DFT results

Task: estimate the harmonic transition-state theory on r2SCAN+rVV10//rev-vdW-DF2 result for SiH₄(ads) → SiH₃(ads) + H(ads) on Me-amd-precovered (1.9 nm⁻²) Ni/Si-terminated NiSi(111) (1.54 nm² cell, Me-amd: N,N'-dimethylacetamidinate) (remark: the same calculation in rev-vdW-DF2 missed its lab check on clean surfaces' barriers; the layer rearranges into a higher form than its reference, and a lower one may exist; the search may have missed a lower arrangement of the layer).
Answer: log10 kb (s⁻¹ per site, unit coverages) at 300 °C 1.5

Q: What does harmonic transition-state theory on optB88-vdW//rev-vdW-DF2 give for HCOOH* → HCOO* + H* on Ru(10-15) at a DMBD precoverage of 1.2 nm⁻² (1.69 nm² cell, dmbd: 2,3-dimethylbutadiene) (remark: the same calculation in rev-vdW-DF2 missed its lab check on clean surfaces' barriers)?
A: The log10 kb (s⁻¹ per site, unit coverages) at 300 °C is -1.6.

Q: What does harmonic transition-state theory on r2SCAN+rVV10//rev-vdW-DF2 give for the reaction SiH3CH3* → CH3* + SiH3* on Si-terminated tetragonal MoSi2(112) precovered with 6.5 Br per nm² (1.24 nm² cell) (remark: the same calculation in rev-vdW-DF2 missed its lab check on clean surfaces' barriers; the surface itself rearranges; the layer rearranges into a higher form than its reference, and a lower one may exist; the layer has a lower arrangement that the search missed)?
A: The log10 kb (s⁻¹ per site, unit coverages) at 300 °C is -11.8.

Task: estimate the harmonic transition-state theory on r2SCAN+rVV10//rev-vdW-DF2 result for the reaction SiH3CH3* → CH3* + SiH3* on Co/Si-terminated CoSi(100) precovered with 0.6 iPr-dad per nm² (1.56 nm² cell, iPr-dad: 1,4-diisopropyl-1,4-diazabutadiene) (remark: the same calculation in rev-vdW-DF2 missed its lab check on clean surfaces' barriers; the energy of spin polarization is rev-vdW-DF2's; the barrier may be too high, as the path starts above the reactants' lowest state; the slab's lower magnetic state isn't used).
Answer: log10 kb (s⁻¹ per site, unit coverages) at 300 °C -2.5